Calculated properties

WC predicts that CoCu4Sn (F-43m, No. 216) (remark: not the ground state; doubtful) has a net magnetic moment of 0.23 μB/atom.
DFT-r2SCAN predicts that CuO (P42/mmc) (+2.4% uniaxial strain along [001], other dimensions held) has a theoretical band gap of 0.00 eV.
GAM predicts that In3AlAs2Sb2 (P3m1, No. 156) (-2% uniaxial strain along [0001]) (remark: without LO-TO splitting) has a highest zone-center phonon frequency of 318 cm-1.
vdW-DF-cx gives HfSn2Se6 (C2/m, No. 12) a volume of 25.5 Å³/atom.
B3PW91 gives Cd2Hg2S3Te (Pm, No. 6) (remark: doubtful: the run may have ended in a false, metastable or unconverged electronic or spin state) a theoretical band gap of 0.22 eV.
DFT-r2SCAN gives magnesium acetylide (P42/mnm, No. 136) (+1% biaxial strain in the (001) plane) a lowest optical phonon at the zone centre (negative if imaginary) of -104.4 cm⁻¹, a mean electronic relative permittivity of 3.882, a long-wavelength refractive index (mean over directions) of 1.970 and a birefringence (extraordinary less ordinary index) of -0.155.
rev-vdW-DF2 predicts that Mn2Ge (P63/mmc, No. 194) (-1% biaxial strain in the (0001) plane) has a net magnetic moment of 1.35 μB/atom.
PET-OMat-S+D3(BJ) (machine-learned potential) predicts that Ga4AlPAs4 (R3m, No. 160) has a formation energy of -0.33 eV/atom.